First-principles data

We ran vdW-DF2 on Tl2SrZn2S4 (C2/m, No. 12) and found that its energy of formation is -1.19 eV per atom.

We ran r2SCAN+D3(BJ) on NbPtS2Se2 (Pm, No. 6) (remark: doubtful: it includes the strain energy of another functional's geometry) and found that its energy of formation is -0.69 eV per atom.

We ran r²SCAN on PbAg2GeO4 (I222, No. 23) and found that its calculated band gap is 0.98 eV.

When CaAg2 (P6/mmm) is calculated with r²SCAN, the density is 6.023 g/cm³, the mean distance to the nearest neighbour is 2.906 Å, the lattice constant a is 4.709 Å, the lattice constant c is 3.673 Å and the mean distance from the Ca site to its 12 nearest neighbours is 3.281 Å.